Task: estimate the rev-vdW-DF2//r2SCAN+rVV10 result for the reaction AlH2* + F* + SiH4(g) → AlH3* + SiH3F(g) at a top Al atom (originally bonded to 2 O and 2 F) on amorphous Al2O3 with 7.2 F per nm² (1.11 nm² cell) (remark: not checked against measurements; a state may be metastable; one patch of a glass that a learned potential made; the surface is metastable, as it has a lower form).
Answer: ΔE_uptake of the ligand 1.30 eV

Q: What does HSE06-D3(BJ)//r2SCAN+rVV10 give for the reaction AlBr2* + F* + HBr(g) → AlBr3* + HF(g) at the added Al atom (originally bonded to 5 F) on α-AlF3(01-12) with one extra AlF3 formula unit (1.92 nm² slab cell) (remark: not checked against measurements; a state may be metastable)?
A: The ΔE_uptake of the ligand is 0.31 eV.

Task: estimate the rev-vdW-DF2//r2SCAN+rVV10 result for the reaction ScBr* + F* + SiBr4(g) → ScBr2* + SiFBr3(g) at a top Sc atom (originally bonded to 5 F) on 5-fold site on the ScF3(100) surface (1.62 nm² slab cell) (remark: not checked against measurements; a state may be metastable).
Answer: ΔE_uptake of the ligand -0.26 eV

Q: What does r2SCAN+rVV10 give for the reaction CuH* + Cl* + H2(g) → CuH2* + HCl(g) at a top Cu atom (originally bonded to 4 Cl) on CuCl2(001) surface (1.67 nm² slab cell) (remark: not checked against measurements; a lower magnetic state may exist; a state may be metastable; an electron also moves, which the equation doesn't show; electrons also move or pair; includes a rearrangement of the surface)?
A: The ΔE_uptake of the ligand is 0.31 eV.

Q: What does r2SCAN+rVV10 give for the reaction Hf(Me2amd)* + F* + H(Me2amd)(g) → Hf(Me2amd)2* + HF(g) (Me2amd = N,N'-dimethylacetamidinate) at a top Hf atom (originally bonded to already come out onto the surface, 6.3 Å from its site, and has 6 F) on fluorine-terminated m-HfO2(-111) with a F surface density of 18.3 nm⁻² (reconstructed surface, 1.31 nm² cell) (remark: not checked against measurements; includes a rearrangement of the surface; the surface has many rebuilt forms, and lower ones may exist; the surface is metastable, as it has a lower form)?
A: The ΔE_uptake of the ligand is -0.72 eV.

Q: What does ωB97M-V//r2SCAN+rVV10 give for the reaction HfI2* + F* + HI(g) → HfI3* + HF(g) at a top Hf atom (originally bonded to 5 F and 1 O) on amorphous-phase HfO2, θ(F) = 6.7 nm⁻² (1.19 nm² slab cell) (remark: not checked against measurements; a state may be metastable; one patch of a glass that a learned potential made; the surface is metastable, as it has a lower form)?
A: The ΔE_uptake of the ligand is 0.50 eV.

Q: What does RPBE//r2SCAN+rVV10 give for the reaction Ga(CH3)* + F* + CH4(g) → Ga(CH3)2* + HF(g) at a top Ga atom (originally bonded to 5 F) on 5-fold site on the GaF3(01-12) surface (2.01 nm² slab cell) (remark: not checked against measurements; a state may be metastable)?
A: The ΔE_uptake of the ligand is 1.32 eV.

Q: What does r2SCAN+rVV10 give for the reaction In(hfac)* + F* + Hhfac(g) → In(hfac)2* + HF(g) at a top In atom (originally bonded to 6 F) on InF3(01-12) (1.17 nm² cell) (remark: not checked against measurements; a state may be metastable; crowded by its periodic images)?
A: The ΔE_uptake of the ligand is 0.37 eV.